r²SCAN run on CdPdIn2Te4 (No. 121) finished: bulk modulus = 44 GPa
GGA-PBEsol run on Ba3Th3MoSb2 (P-62m) finished: bulk modulus = 43 GPa
r²SCAN run on Nb12InPbSi4C6 (No. 174) finished: bulk modulus = 191 GPa
r2SCAN+rVV10 run on LiAgAl2Se4 (No. 82) finished: bulk modulus = 51 GPa
r²SCAN run on NpOTe (No. 129) finished: bulk modulus = 33 GPa
r2SCAN+rVV10 run on Ta2Mo2O11 (No. 12) finished: bulk modulus = 89 GPa
r2SCAN+rVV10 run on Cs3Sc8Zr4O8N8 (No. 8) finished: bulk modulus = 130 GPa
r²SCAN run on Fe2VAl (No. 160) finished: bulk modulus = 237 GPa